tetragonal VHfO4 (110) surface (No. 109), O-terminated, with O and HfV beneath, from the bulk band edges; r²SCAN+U; ionization energy: 6.21 eV
In2GaF5 (C2/c), interstitial H; r²SCAN+rVV10 with HSE06 band edges; transition level above valence band (+1/-1): 1.39 eV; transition level below conduction band (+1/-1): 1.52 eV
monoclinic hafnium titanate (HfTiO4) (No. 13), native oxygen interstitial, Δμ at the growth limit of lowest defect ΔHf; r²SCAN with HSE06 band edges (remark: further charges may be stable); formation energy with Fermi level in mid gap: 2.54 eV
orthorhombic NbMg2LaN4 (No. 31), zirconium dopant on a lanthanum site; r²SCAN with HSE06 band edges (remark: further charges may be stable); unpaired electrons (charge +1): 0.00; unpaired electrons (charge 0): 1
orthorhombic Ba5Sb4 (No. 64), selenium dopant on an antimony site, 8d: 0.2, 0, 0; r²SCAN+rVV10 with HSE06 band edges; unpaired electrons (charge +1): 0.00; unpaired electrons (charge 0): 1; unpaired electrons (charge -1): 0.00
monoclinic WAlO4 (20-1) surface (No. 12), O-terminated, with O and Al beneath; r²SCAN+U; theoretical gap at face: 0.68 eV
AuTiF6 (C2/m); r²SCAN+U+rVV10; theoretical layer band gap: 1.45 eV; theoretical layer least direct gap: 1.51 eV; theoretical layer band gap with spin-orbit coupling: 1.35 eV
cubic carbon (C) (No. 227), germanium–beryllium defect pair (Ge_C–Be_C); HSE06 hybrid DFT; transition level above valence band (0/-1): 3.62 eV; transition level below conduction band (0/-1): 1.68 eV; transition level above valence band (-1/-2): 4.29 eV; transition level below conduction band (-1/-2): 1.01 eV